DFT results

Calculations on an H on metal at an O vacancy holding one H (charge +1) in amorphous In-Ga-Zn oxide (In:Ga:Zn = 2:1:2) with LAK on r2SCAN geometries (remark: such values missed their lab check, which had only other elements; a learned potential made the glass; some sites include a lasting rearrangement of the glass) yield an unsigned quadrupolar coupling C_Q of the ²H nucleus, average of 12 sites of 0.061 MHz, a minimum magnitude of the ²H quadrupolar coupling constant C_Q over 12 sites of 0.039 MHz, a ²H quadrupole coupling e²qQ/h (C_Q), largest magnitude among 12 sites of 0.091 MHz and a ²H NQCC (C_Q) magnitude scatter (1σ, N = 12 sites) of 0.017 MHz. Calculations on a hydroxyl's H at interstitial H (charge -1; with two electrons trapped on metals) in amorphous oxide of In and Ga in the atomic ratio 1:1 with HSE06 on r2SCAN geometries (remark: such values missed their lab check, which had only other elements; a learned potential made the glass; some sites may ionize in a larger cell; some sites aren't minima in HSE06; most sites include a lasting rearrangement of the glass; most sites are probably less stable than at charge +1) yield an unsigned quadrupolar coupling C_Q of the ²H nucleus, average of 16 sites of 0.228 MHz, a minimum magnitude of the ²H quadrupolar coupling constant C_Q over 16 sites of 0.159 MHz, a ²H quadrupole coupling e²qQ/h (C_Q), largest magnitude among 16 sites of 0.286 MHz, a ²H NQCC (C_Q) magnitude scatter (1σ, N = 16 sites) of 0.039 MHz, a magnitude of the ²H NQCC C_Q, 3-site average for O–H groups bound through O to 2 In and 1 Ga of 0.219 MHz and a size of the quadrupole coupling C_Q of ²H (mean over the 4 sites where its O is bonded to 3 In) of 0.260 MHz. With HSE06 on r2SCAN geometries, we obtain for an H on metal at interstitial H (charge -1) in amorphous In-Ga-Zn-O (In:Ga:Zn = 1:1:4) (remark: such values missed their lab check, which had only other elements; a learned potential made the glass; some sites include a lasting rearrangement of the glass; most sites probably have a lower form) an unsigned quadrupolar coupling C_Q of the ²H nucleus, average of 16 sites of 0.062 MHz, a minimum magnitude of the ²H quadrupolar coupling constant C_Q over 16 sites of 0.033 MHz, a ²H quadrupole coupling e²qQ/h (C_Q), largest magnitude among 16 sites of 0.084 MHz, a ²H NQCC (C_Q) magnitude scatter (1σ, N = 16 sites) of 0.015 MHz, a size of the quadrupole coupling C_Q of ²H (mean over the 3 sites where it's bonded to 1 In and 1 Zn) of 0.058 MHz and a size of the quadrupole coupling C_Q of ²H (mean over the 6 sites where it's bonded to 2 Zn) of 0.054 MHz. With r2SCAN meta-GGA, we obtain for a hydroxyl's H at interstitial H (charge +1) in amorphous In-Ga-Zn oxide (In:Ga:Zn = 1:3:6) (remark: such values missed their lab check, which had only other elements; a learned potential made the glass; some sites aren't minima in HSE06; some sites include a lasting rearrangement of the glass) an unsigned quadrupolar coupling C_Q of the ²H nucleus, average of 15 sites of 0.230 MHz, a minimum magnitude of the ²H quadrupolar coupling constant C_Q over 15 sites of 0.138 MHz, a ²H quadrupole coupling e²qQ/h (C_Q), largest magnitude among 15 sites of 0.306 MHz, a ²H NQCC (C_Q) magnitude scatter (1σ, N = 15 sites) of 0.059 MHz, a magnitude of the ²H NQCC C_Q, 3-site average for O–H groups bound through O to 1 Ga and 1 Zn of 0.257 MHz and a magnitude of the ²H NQCC C_Q, 3-site average for O–H groups bound through O to 1 In and 2 Zn of 0.211 MHz. Calculations on an H on metal at interstitial H (charge -1) in amorphous oxide of Ga and Zn in the atomic ratio 2:1 with LAK on r2SCAN geometries (remark: such values missed their lab check, which had only other elements; a learned potential made the glass; most sites include a lasting rearrangement of the glass; most sites probably have a lower form) yield an unsigned quadrupolar coupling C_Q of the ²H nucleus, average of 6 sites of 0.070 MHz, a minimum magnitude of the ²H quadrupolar coupling constant C_Q over 6 sites of 0.048 MHz, a ²H quadrupole coupling e²qQ/h (C_Q), largest magnitude among 6 sites of 0.091 MHz and a ²H NQCC (C_Q) magnitude scatter (1σ, N = 6 sites) of 0.017 MHz. Calculations on an H on metal at interstitial H (charge -1) in amorphous In-Ga-Zn oxide (In:Ga:Zn = 3:1:1) with LAK on r2SCAN geometries (remark: such values missed their lab check, which had only other elements; a learned potential made the glass; most sites include a lasting rearrangement of the glass; most sites probably have a lower form) yield an unsigned quadrupolar coupling C_Q of the ²H nucleus, average of 16 sites of 0.056 MHz, a minimum magnitude of the ²H quadrupolar coupling constant C_Q over 16 sites of 0.035 MHz, a ²H quadrupole coupling e²qQ/h (C_Q), largest magnitude among 16 sites of 0.107 MHz, a ²H NQCC (C_Q) magnitude scatter (1σ, N = 16 sites) of 0.020 MHz, a size of the quadrupole coupling C_Q of ²H (mean over the 7 sites where it's bonded to 2 In) of 0.048 MHz and a size of the quadrupole coupling C_Q of ²H (mean over the 3 sites where it's bonded to 1 In and 1 Ga) of 0.076 MHz. With HSE06 on r2SCAN geometries, we obtain for a hydroxyl's H at an O vacancy holding two H (charge +2) in amorphous In-Ga-Zn-O (In:Ga:Zn = 4:2:3) (remark: such values missed their lab check, which had only other elements; a learned potential made the glass) an unsigned quadrupolar coupling C_Q of the ²H nucleus, average of 6 sites of 0.242 MHz, a minimum magnitude of the ²H quadrupolar coupling constant C_Q over 6 sites of 0.124 MHz, a ²H quadrupole coupling e²qQ/h (C_Q), largest magnitude among 6 sites of 0.292 MHz and a ²H NQCC (C_Q) magnitude scatter (1σ, N = 6 sites) of 0.066 MHz. With LAK on r2SCAN geometries, we obtain for an H on metal at an O vacancy holding two H (charge +2) in amorphous In-Ga-Zn oxide (In:Ga:Zn = 5:1:3) (remark: such values missed their lab check, which had only other elements; a learned potential made the glass; some sites include a lasting rearrangement of the glass) an unsigned quadrupolar coupling C_Q of the ²H nucleus, average of 4 sites of 0.052 MHz, a minimum magnitude of the ²H quadrupolar coupling constant C_Q over 4 sites of 0.046 MHz, a ²H quadrupole coupling e²qQ/h (C_Q), largest magnitude among 4 sites of 0.066 MHz and a ²H NQCC (C_Q) magnitude scatter (1σ, N = 4 sites) of 0.010 MHz.